Simulation summary

We ran PBE+D3(BJ) on Sn₄S₅Se₃ (space group Cm, no. 8) (Cm ordered phase, 33% dissimilar pairs) and found that its lattice constant a is 24.44 Å, its length of lattice vector b is 3.734 Å, its lattice parameter c is 6.458 Å, its ρ_calc is 5.095 g/cc, its average nearest-neighbor distance ⟨dNN⟩ is 2.623 Å and its cell angle beta (conventional cell) is 105.3 degrees. When CuPt-ordered Ga₂AsSb (at p = 3 GPa) is calculated with GGA-PBE, the lattice constant a is 4.168 Å, the lattice parameter c is 20.44 Å, the ρ_calc is 5.445 g/cc, the average nearest-neighbor distance ⟨dNN⟩ is 2.508 Å, the minimum first-shell distance around Ga is 2.460 Å and the longest Ga–X distance (X = first-shell neighbor) is 2.640 Å. We ran rVV10 on h-boron nitride (space group P6₃/mmc, no. 194) (biaxial ε∥ = -1.2%, (0001) plane) and found that its lattice constant a is 2.489 Å, its lattice parameter c is 6.642 Å, its ρ_calc is 2.313 g/cc, its average nearest-neighbor distance ⟨dNN⟩ is 1.437 Å, its minimum first-shell distance around B is 1.437 Å and its longest B–X distance (X = first-shell neighbor) is 1.437 Å. In the lab, unstrained BN (hexagonal (h-BN), P63/mmc) shows a = 2.504, c = 6.66 Å. In the lab, unstrained BN (hexagonal, P63/mmc) shows a density of 2.3 g/cm³ (theoretical full density). When HfZrNbN₃ (space group I4mm, no. 107) is calculated with GGA-PBE, the lattice constant a is 3.192 Å, the lattice parameter c is 13.62 Å, the ρ_calc is 9.679 g/cc, the average nearest-neighbor distance ⟨dNN⟩ is 2.215 Å, the minimum first-shell distance around N is 2.156 Å and the longest N–X distance (X = first-shell neighbor) is 2.383 Å. We ran GGA-PBEsol on InGaAl2N4 (space group Cm) and found that its lattice constant a is 11.88 Å, its length of lattice vector b is 3.226 Å, its lattice parameter c is 5.605 Å, its ρ_calc is 5.154 g/cc, its average nearest-neighbor distance ⟨dNN⟩ is 1.928 Å and its cell angle beta (conventional cell) is 117.9 degrees. We ran GGA-PBE on Hf3Nb4 (space group Fmm2) (-1% uniaxial strain along [010]) and found that its lattice constant a is 3.381 Å, its length of lattice vector b is 4.912 Å, its lattice parameter c is 33.24 Å, its ρ_calc is 10.91 g/cc, its average nearest-neighbor distance ⟨dNN⟩ is 2.843 Å and its minimum first-shell distance around Nb is 2.753 Å. When Sr₂BiNbO₆ (space group Pmm2, no. 25) is calculated with GGA-PBEsol, the lattice constant a is 3.975 Å, the length of lattice vector b is 7.832 Å, the lattice parameter c is 5.353 Å, the ρ_calc is 5.711 g/cc and the average nearest-neighbor distance ⟨dNN⟩ is 2.081 Å. We ran PBE+U on TlPbCrF6 (space group P-31c) and found that its lattice constant a is 6.192 Å and its lattice parameter c is 9.504 Å.